First-principles data

monocation [VO(C6H7O7)(OH)(H2O)]⁺ in water solution, octahedral, singlet, ligand bound by 1 alcohol O and 2 carboxyl O, protonated at carboxyl O ×3; ligand, in any protonation state: citrate by B3LYP-D4/C-PCM with 12 explicit outer waters => mean bond length from V to the ligand's alcohol O 1.830 Å, average V–O(carboxyl) bond length 2.208 Å, mean V=O distance 1.579 Å, mean V–O(hydroxo) distance 1.769 Å, V–water bond distance (avg.) 2.000 Å, number of H-bonds donated by the solute to the outer waters 6